Computed values

r²SCAN run on amorphous In-Zn oxide (In:Zn = 2:1), In atom (bonded to 5 O and 1 H; to 5 O without the defect; 1.93 Å from the defect) at an O vacancy with one H 2.5 Å away (charge -1; as H on metal; the missing O was bonded to 4 In; the metals nearest to the vacant site are In at 1.6 Å, In at 1.9 Å, In at 2.4 Å, In at 2.6 Å and Zn at 3.6 Å) (remark: not checked against measurements; a learned potential made the glass; it may ionize in a larger cell; metals trap two of the electrons, and in HSE06 such forms are almost never as stable as charge +1; without the cell's charged background, about 0.2 eV higher per unit of positive charge; with the core hole its sign may differ) finished: initial-state In 1s core-level binding energy shift relative to the In average in the defect-free film = 0.07 eV, initial-state contribution to the In 1s binding energy shift, referenced to the same atom with no defect present = -0.29 eV
r²SCAN run on amorphous In-Ga-O with In:Ga = 3:1, In atom (neighbours O at 2.11, 2.14, 2.27, 2.28 and 2.37 Å; H at 1.84 Å; nearest metal Ga at 3.30 Å; 1.84 Å from the defect) at interstitial H (charge -1; as H on metal; nearest metals In at 1.8 Å, In at 2.1 Å, In at 2.8 Å, In at 2.9 Å and In at 3.5 Å) (remark: not checked against measurements; a learned potential made the glass; usually not the lowest form at this charge; without the cell's charged background, about 0.2 eV higher per unit of positive charge; with the core hole its sign may differ) finished: initial-state In 1s core-level binding energy shift relative to the In average in the defect-free film = 0.15 eV, initial-state contribution to the In 1s binding energy shift, referenced to the same atom with no defect present = -0.01 eV
r²SCAN run on amorphous mixed oxide of indium, gallium and zinc in the atomic proportions 3:1:2, In atom (bonded to 5 O and 1 H; to 6 O without the defect; 2.04 Å from the defect) at an O vacancy holding one H (charge +1; as H on metal; the missing O was bonded to 1 In and 2 Zn; nearest metals Zn at 1.9 Å, Zn at 2.0 Å, In at 2.1 Å, In at 3.3 Å and Ga at 3.4 Å) (remark: not checked against measurements; a learned potential made the glass; without the cell's charged background, about 0.2 eV higher per unit of positive charge; with the core hole its sign may differ) finished: initial-state In 1s core-level binding energy shift relative to the In average in the defect-free film = 0.68 eV, initial-state contribution to the In 1s binding energy shift, referenced to the same atom with no defect present = 0.76 eV
r²SCAN run on amorphous In-Ga oxide (In:Ga = 2:1), In atom (bonded to 7 O; to 6 O without the defect; 3.96 Å from the defect) at an O vacancy (charge 0; the missing O was bonded to 2 In and 2 Ga; nearest metals In at 1.8 Å, Ga at 1.8 Å, In at 2.1 Å, Ga at 2.3 Å and Ga at 3.7 Å) (remark: not checked against measurements; a learned potential made the glass; with the core hole its sign may differ) finished: initial-state In 1s core-level binding energy shift relative to the In average in the defect-free film = 0.01 eV, initial-state contribution to the In 1s binding energy shift, referenced to the same atom with no defect present = 0.00 eV
r²SCAN run on amorphous In-Ga-Zn oxide (In:Ga:Zn = 2:3:1), In atom (neighbours O at 2.05, 2.05, 2.14, 2.27 and 2.50 Å; nearest metal Ga at 3.12 Å; 2.28 Å from the defect) at an O vacancy (charge +2; the missing O was bonded to 2 In, 1 Ga and 1 Zn; nearest metals In at 2.3 Å, In at 2.6 Å, Zn at 2.7 Å, Ga at 2.7 Å and In at 3.4 Å) (remark: not checked against measurements; a learned potential made the glass; without the cell's charged background, about 0.2 eV higher per unit of positive charge; with the core hole its sign may differ) finished: initial-state In 1s core-level binding energy shift relative to the In average in the defect-free film = 1.04 eV, initial-state contribution to the In 1s binding energy shift, referenced to the same atom with no defect present = 0.50 eV
r²SCAN run on amorphous In-Zn-O with In:Zn = 1:1, In atom (bonded to 5 O; 2.93 Å from the defect) at an O vacancy holding two H (charge +2; as one H on metal and a hydroxyl; the missing O was bonded to 3 In and 1 Zn; nearest metals Zn at 1.8 Å, In at 2.2 Å, In at 2.3 Å, In at 2.8 Å and In at 3.0 Å) (remark: not checked against measurements; a learned potential made the glass; without the cell's charged background, about 0.2 eV higher per unit of positive charge; with the core hole its sign may differ) finished: initial-state In 1s core-level binding energy shift relative to the In average in the defect-free film = -0.01 eV, initial-state contribution to the In 1s binding energy shift, referenced to the same atom with no defect present = 0.12 eV
r²SCAN run on amorphous In-Zn-O with In:Zn = 5:1, In atom (neighbours O at 2.11, 2.15, 2.15 and 2.27 Å; H at 1.83 Å; nearest metal Zn at 3.12 Å; 1.83 Å from the defect) at an O vacancy holding one H (charge +1; as H on metal; the missing O was bonded to 3 In; nearest metals In at 2.0 Å, In at 2.3 Å, In at 2.3 Å, Zn at 3.0 Å and In at 3.4 Å) (remark: not checked against measurements; a learned potential made the glass; without the cell's charged background, about 0.2 eV higher per unit of positive charge; with the core hole its sign may differ) finished: initial-state In 1s core-level binding energy shift relative to the In average in the defect-free film = 0.55 eV, initial-state contribution to the In 1s binding energy shift, referenced to the same atom with no defect present = 0.49 eV